r2SCAN+D3 predicts that Bi2HfO7Te (P1) has a mass density of 8.41 g/cm³ and an energy relative to competing phases of 121 meV/atom. DFT (r2SCAN) predicts that B2BaO6Si (P212121) has a volume per atom of 11.6 A^3/atom. Experiment gives BaO4W (I41/a) a density of 6.4 g/cm³ (tetragonal). r2SCANh gives scheelite-type BaO4W a theoretical direct gap Eg^dir of 6.22 eV, a mass density of 6.36 g/cm³ and an energy relative to competing phases of -92 meV/atom. DFT (PBE) predicts that KLi2P (Pmmn) has a net magnetization of 0.00 μB per atom. DFT (PBE) predicts that AlLi8 (R-3) has a mass density of 0.83 g/cm³, an energy relative to competing phases of 10 meV/atom, a cohesive energy Ec of 1.86 eV atom⁻¹ and a DOS at EF of 0.43 per eV per atom. DFT (r2SCAN) gives Na2PdS2 (Cmc21) a ΔHf of -1.00 eV atom⁻¹. r2SCAN+U predicts that O20SrV8 (P2) has a mass density of 3.41 g/cm³ and an energy relative to competing phases of 19 meV/atom. DFT (PBE) gives AsBiO3 (P21/m) a volume per atom of 15.4 A^3/atom. DFT (PBEsol) predicts that PbPd2Y2 (P4/mbm) has a theoretical Eg of 0.00 eV. r2SCAN+U gives F5FeLi3 (I41) (remark: the magnetic order is undecided) a net magnetization of 0.44 μB per atom. DFT (r2SCAN) gives AlCr3Te8Zn2 (R-3m) a net magnetization of 0.00 μB per atom. DFT (r2SCAN) predicts that AlKO2 (Cmce) has a net magnetization of 0.00 μB per atom. an optimally tuned hybrid gives BFLiO4P (Cc) a theoretical Eg of 11.42 eV. QSGW with the vertex predicts that BrLaTe (P4/nmm) has a QP energy gap at the vertex-corrected QSGW level of 1.57 eV and a minimum direct band gap from QSGW with vertex corrections of 1.57 eV. hybrid DFT (HSE06) predicts that ClH2O2Tm (P21/m) (remark: 4f levels left out) has a theoretical direct gap Eg^dir of 6.25 eV. r2SCAN+rVV10 gives K2O12STi6 (C2/m) a mass density of 3.10 g/cm³, an energy relative to competing phases of 45 meV/atom and a cohesive energy Ec of 6.34 eV atom⁻¹. PBE+U linear response, Monte Carlo predicts that Co3F8 (Cmmm) (transition: Curie) has a TC (linear response) of 155 K. r2SCAN+U predicts that Na3NiO4 (Pmn21) has a ΔHf of -1.12 eV atom⁻¹. r2SCAN+rVV10 gives BrLuSe (Pmmn) a net magnetization of 0.00 μB per atom. r2SCAN+U predicts that AgTiCl6 (P21) has a mass density of 2.33 g/cm³ and an energy relative to competing phases of 32 meV/atom. DFT (r2SCAN) gives NaCo2Mn3O8 (C2/m) a theoretical direct gap Eg^dir of 0.43 eV. hybrid DFT (HSE06) gives AcIS (P4/nmm) a theoretical Eg of 3.82 eV. r2SCAN+rVV10 gives AuBr6CuNa2 (P1) an energy relative to competing phases of 79 meV/atom and a cohesive energy Ec of 2.72 eV atom⁻¹. hybrid DFT (HSE06) gives BeLu2Se4 (Fd-3m) a theoretical direct gap Eg^dir of 1.02 eV.